DFT results

Q: What does DFT-r2SCAN give for In₈CoSc₂ in P4/mmm, No. 123?
A: The formation energy is -0.29 eV/atom.

Task: estimate the DFT-r2SCAN result for K₂N₂O₅ in Pmc2₁, No. 26.
Answer: formation energy -1.01 eV/atom

Q: What does DFT-r2SCAN give for CuY₃O₆ in P1̄, No. 2?
A: The formation energy is -3.07 eV/atom.

Task: estimate the DFT-PBEsol result for Ba2ZnHfGeO3 in P4/nmm.
Answer: formation energy -2.25 eV/atom